DFT results

At the ωB97M(2)//PBE0-D3(BJ) level, the gas-phase reaction Pb(OtBu)2 → Pb(OH)(OtBu) + Me2C=CH2 (remark: not checked against measurements) shows a ΔH^‡(298 K), single step of 241.0 kJ mol⁻¹.